Calculated properties

compound & symmetry & system & theory & remark & result \\
\hline
Cs2HfClBr5 & I4mm & - & GGA-PBEsol & - & heat of formation -1.89 eV per atom \\
CdCaO$_2$ & P4/mmm & - & vdW-DF2 & - & shear modulus (VRH average) 58.51 GPa; Young's modulus (Voigt–Reuss–Hill average) 148.3 GPa; c$_{11}$ 185.9 GPa; c$_{12}$ 63.38 GPa; c$_{13}$ 68.23 GPa \\
RhCoFe$_4$ & F-43m & - & MS-B86bl & - & volume 12.0 Å³/atom \\
MnGa$_4$CuSe$_8$ & R3m & - & PET-OMat-S (machine-learned potential) & - & compression modulus 62 GPa \\
C$_8$H$_6$Se$_2$ & P2$_1$/c & at 3 GPa & HSE06+D3(BJ) & - & softest optical mode frequency at q = 0 (negative if unstable) 47.95 cm-1 \\
TlBiF$_6$ & R-3 & - & GGA-PBEsol & doubtful: it relaxed to a cell whose proportions differ from the given one's by over 8% & volume 18.3 Å³/atom \\
ZnHg$_2$MgSe$_4$ & Aem2 & - & MACE-MPA-0 (machine-learned potential) & - & transverse wave speed c$_T$ in a polycrystalline solid 1.628 km/s; elastic-constant Debye temperature T$_D$ 179.1 K \\
Al2TaC2 & Immm & at 1.5 GPa & r2SCAN-L & - & volume 11.7 Å³/atom \\
In$_3$Al$_4$P$_4$Bi$_3$ & R3m & on the lattice of In3Al4P4Sb3 & r²SCAN & - & computed bandgap 0.00 eV \\
FeScBa$_2$O$_6$ & P4/mmm & spins up-up-down & r²SCAN & - & magnetic moment 0.13 Bohr magnetons per atom \\
SrCrO4 & Pnma & - & r²SCAN & doubtful & directionally averaged hole effective mass (harmonic mean) 2.381 m₀ \\
Sc$_3$AsOS$_2$ & C2/m & - & HSE & - & computed minimum direct band gap 0.622 eV \\